compound, symmetry, system, method, result
tetragonal Al5CoTaTi, P4/mmm, -, GGA-PBE, density of states within about 0.2 eV of the Fermi level 0.616 states/eV per atom; shear modulus (Hill average) 78.87 GPa; Young's modulus (Hill average) 196.7 GPa; elastic constant C11 198.2 GPa; elastic constant C12 123.9 GPa; elastic constant C13 74.75 GPa
TiTe2, -, 2D slab, GGA-PBEsol, density of states within about 0.2 eV of the Fermi level 0.453 states/eV per atom